DFT results

AlSCl [P-3m1] by optB86b-vdW => heat of formation -1.40 eV per atom
TlZnScSe3 [P63mc] by HSE => heat of formation -1.21 eV per atom
WScC2 [P63/mmc] by r²SCAN => V/N 11.1 Å3/atom
Sc2ZrC2Bi2 [R-3m] by r2SCAN+D4 => modulus of rigidity 32 GPa, E-modulus 82 GPa
AuNb2TaC2S [R3m] by r2SCAN, harmonic => r2SCAN frequency of the lowest optical mode at Γ (negative values denote imaginary frequencies) 58 cm⁻¹, r2SCAN maximum zone-center phonon frequency without the nonanalytic correction 628 cm⁻¹, lowest phonon frequency at cell-doubling wave vectors from r2SCAN (negative values denote imaginary modes) 25 cm⁻¹, r2SCAN most negative phonon frequency (0 if no imaginary modes) 0 cm⁻¹, highest r2SCAN phonon frequency 662 cm⁻¹, ⟨ωph⟩ (r2SCAN) 305 cm⁻¹
(110) Ni4LaSi surface [Cmmm] by RPBE => RPBE molecular adsorption energy of N2 -1.03 eV
Nb2Nd4Na2K2O13 [C2/c] by r²SCAN => formation energy of a surface O vacancy 5.36 eV
(103) Ir2CaSi2 surface [P4/nmm] by r²SCAN => work function 4.16 eV